First-principles data

aqueous Si(CH3)2(NH2)-NHSiH3 + H2F3⁻ reaction (Si–N cleavage, SiCN cluster model), plus 3 explicit H2O, etchant conc. 1 M, proceeding associatively by ωB97M-V/C-PCM//B3LYP-D4 (remark: this method missed its lab check; the change with temperature is unreliable; probably overstates the barrier, as another protonated group would leave first; ωB97M-V's Si-N barriers are far below those from measured etch rates) → log10 of the per-bond transition state theory rate in s⁻¹ at 80 °C in 1 M etchant 4.5
HF attack with H3O⁺ on the Ge-Ge bond of GeH(OH)2-GeH3 in aqueous solution (germanium cluster model), 3 extra explicit H2O, [preassociated etchant] = 1 M, associative mechanism by ωB97M-V/C-PCM//B3LYP-D4 (remark: this method missed its lab check; the change with temperature is unreliable; ωB97M-V's barriers for Ge and SiGe are far above those from measured etch rates) → per-bond log10 TST rate (rate in s⁻¹) for 1 M preassociated etchant at T = 80 °C -14.9
the aqueous oxidation of the Si-Si bond of SiH3-SiH3 (a cluster model of silicon) by HO2⁻, no further explicit waters, etchant at 1 mol/L, multistep oxidation by LC-ωPBE-D3(BJ)/SMD//B3LYP-D4 (remark: this method missed its lab check; the change with temperature is unreliable; with so few waters the barrier may be far off) → log10 of the per-bond transition state theory rate in s⁻¹ at 80 °C in 1 M etchant 6.2
the aqueous oxidation of the In-As bond of In(OH)2(H2O)-AsH2 (a cluster model of InAs) by H2O2 with H3O⁺, 3 further explicit waters, etchant at 1 mol/L, its parts already together, multistep oxidation by r2SCAN-D4/SMD//B3LYP-D4 (remark: this method missed its lab check; the change with temperature is unreliable; B3LYP-D4 and ωB97M-V disagree, so the saddle may be misplaced; the metal has fewer neighbors than in many solids, so may react far more easily than its film; the metal may hold too few waters; ωB97M-V's barriers on metals are below measured ones) → per-bond log10 TST rate (rate in s⁻¹) for 1 M preassociated etchant at T = 80 °C 4.7